Simulation summary

Ga1 In4 La3 [#140]
functional: optB88-vdW
electronic DOS in a window of about ±0.4 eV centered on the Fermi energy: 0.728 states/eV per atom

C2 Ge3 O4 Si1 [#5]
functional: PBE+D3(BJ)
low-frequency dielectric constant: 8.4

C3 Nb1 Si2 [#156], (112̄0) face, 9.4 Å slab
functional: PBEsol
workfunction: 4.22 eV

La1 Si2 Ti1 [#26], (010) face, 18.9 Å slab
functional: PBE
workfunction: 2.67 eV

As3 Ga4 P1 [#215]
functional: PBEsol
lattice parameter a: 5.604 Å

Mn1 S2 [#205], (001) face, 5.4 Å slab
functional: PBEsol
average nearest-neighbor distance: 2.212 Å
geometric slab thickness excluding atomic radii: 4.250 Å
separation of the closest pair of atoms: 2.206 Å

Ga1 In3 P2 Sb2 [#38]
functional: r2SCAN+D3(BJ)
bulk modulus B: 59 GPa

PbSi2C3 [Imm2], (100) surface, 6.5 Å film
functional: HSE06
electron affinity (EA): 4.51 eV

Pt3LiPd [P2/m]
functional: PET-OMat-S (machine-learned potential)
ΔHf: -0.33 eV atom⁻¹

Ga7AlAs8 [Pm], Te substituting for As (site 1 of 6), 1 in 16
functional: r2SCAN
remark: doubtful
energy of substitution: 1.24 eV

PbSnO2 [Imma], sheet, 1 layer
functional: PBE0@PBE
electron affinity (EA): 1.60 eV

Hf1 S2 Se2 Zr1 [#10], 2D slab, 2-layer
functional: LDA
average electron effective mass: 0.36 m0

TiAl2 [Cmmm], (010) surface, 18.1 Å film
functional: PBEsol
workfunction: 4.32 eV

Al1 Ga1 Ti2 [#47], (110) face, 6.9 Å slab
functional: PBE
electronic DOS in a window of about ±0.2 eV centered on the Fermi energy: 1.146 states/eV per atom

rutile HfO₂ [#136], (100) face, 4.8 Å slab
functional: PBEsol
remark: doubtful
calculated energy band gap: 4.32 eV
measured: HfO2 (phase not stated): band gap = 6.0 eV (gate oxide)

Cr1 P1 Ti1 [#189], (101̄0) face, 16.6 Å slab
functional: LDA
remark: doubtful
calculated energy band gap: 0.00 eV

NaSi2N3 [Cmc21], (110) surface, 4.8 Å film
functional: PET-MAD-S 1.6 (machine-learned potential)
γ_surf: 1.45 J/m2

Ba2 O9 Sn1 Sr1 Zr2 [#65], N substituting for O (site 2 of 4), sublattice concentration 1/18
functional: PBE
lattice parameter a: 5.949 Å
cell length b: 17.78 Å
lattice constant c: 4.200 Å
⟨d⟩ from the doped site to its 2 NNs: 2.130 Å
per-atom volume change ΔV/V0: 0.758 %

C2 Ge2 Si3 Sn1 [#8]
functional: r2SCAN
calculated energy band gap: 0.00 eV

Co1 Fe1 O2 [#123], (110) face, 8.5 Å slab
functional: revPBE
remark: not the ground state
workfunction: 3.80 eV

Bi2TaSbO8 [Immm]
functional: PBEsol
remark: doubtful: it includes the strain energy of another functional's geometry
ΔHf: -1.69 eV atom⁻¹

NiPt [P-6m2]
functional: AM05
net magnetic moment μ: 0.53 μ_B/atom
measured: NiPt (disordered, Fm-3m): saturation moment per atom = 0.25 μB (disordered, vibrating sample magnetometer)

Au1 Cu1 Sn2 [#156]
functional: r2SCAN
electronic DOS in a window of about ±0.4 eV centered on the Fermi energy: 0.312 states/eV per atom

In1 Te1, 2D slab
functional: PBE
lattice parameter a: 4.366 Å
cell length b: 7.552 Å
average nearest-neighbor distance: 2.844 Å
vertical height h between the lowest and highest atoms: 5.585 Å
average bond length from Te to its 3 closest atoms: 2.875 Å